Calculated properties

We ran CCSD(T)//PBE0-D3(BJ) on the gas-phase reaction [B(OH)3]2 → 2 B(OH)3 (remark: not checked against measurements; the dimer is a loose pair) and found that its Δ_dissH(298 K) is 40.4 kJ mol⁻¹.

We ran transition-state theory on PBE0-D3(BJ) on the gas-phase reaction Sn(vinyl)Cl3 → SnHCl3 + C2H2 (remark: not checked against measurements) and found that its log10[k∞(200 °C)/s⁻¹] is -25.9, its log10[k∞(300 °C)/s⁻¹] is -19.0 and its log10[k∞(400 °C)/s⁻¹] is -14.1.

When an O atom (of a hydroxyl; neighbours In at 2.20 Å (which has 6 O), In at 2.24 Å (6 O); H at 0.970 Å; 0.97 Å from the defect) at interstitial H (charge -1; as a hydroxyl; nearest metals In at 2.6 Å, In at 2.6 Å, In at 3.2 Å, Ga at 3.3 Å and Zn at 3.7 Å) in amorphous In-Ga-Zn oxide (In:Ga:Zn = 3:1:1) is calculated with r2SCAN ΔSCF (remark: a learned potential made the glass; metals trap two of the electrons, and in HSE06 such forms are almost never as stable as charge +1; without the cell's charged background, about 0.2 eV higher per unit of positive charge), the O 1s core-level shift (CLS) from the mean O binding energy in the pristine film is 1.49 eV.

We ran ωB97M-V//ωB97X-D3(BJ) on the gas-phase ion-pair formation e⁻ + ZnEt(NHMe) → ZnEt⁻ + NHMe⁺ (rearranged) + e⁻ (remark: not checked against measurements) and found that its thermochemical reaction threshold ΔE(0 K) is 8.35 eV.

When a pair made of a substitutional As impurity at the Si site and interstitial H in quartz (silica) (space group P3221) (charge +1, spin 1/2, about C1 symmetry, nucleus: O with 1 H at 0.99 Å, 1 Si at 1.68 Å and 1 As at 2.20 Å, 2.2 Å from the atom with the most spin) is calculated with hybrid DFT (HSE06) (remark: this charge is never the stable one), the principal component of A(¹⁷O) with the smallest absolute value is -140 MHz, the intermediate-magnitude principal value of the ¹⁷O hyperfine tensor is -141 MHz, the largest-magnitude principal value of the ¹⁷O hyperfine tensor is -233 MHz and the core contribution to the ¹⁷O Fermi contact term is 23.2 MHz.

When a cluster of 3 Au atoms on a MoS2 monolayer (lowest heaped or upright form) is calculated with r2SCAN+rVV10, the d_min(Au-Au) in the cluster is 2.58 Å, the nearest-neighbour distance to surface S is 2.30 Å, the sum of the Bader charges of the cluster atoms is 0.05 e, the Σm_Hirshfeld over the cluster atoms (spin only) is 0.5 Bohr magnetons and the cluster adhesion energy referenced to the unrelaxed gas-phase cluster in its supported shape (positive means bound) is 2.32 eV.

We ran rev-vdW-DF2 on an ordered monolayer of the thiol C6H5F9S (R-SH → RS* + ½ H2, R = 1H,1H,2H,2H-perfluorohexyl) on bare Mo(110) (2.86 molecules per nm², 1 per cell) (remark: this kind of calculation missed its lab check; such changes were mostly too negative) and found that its work function shift relative to the uncoated surface is -0.18 eV.

We ran PBE0-D3(BJ)//ωB97X-D3(BJ) on the gas-phase dissociative electron attachment e⁻ + TiCl3(StBu) → TiCl2(StBu)⁻ + Cl (remark: not checked against measurements) and found that its thermochemical reaction threshold ΔE(0 K) is 2.21 eV.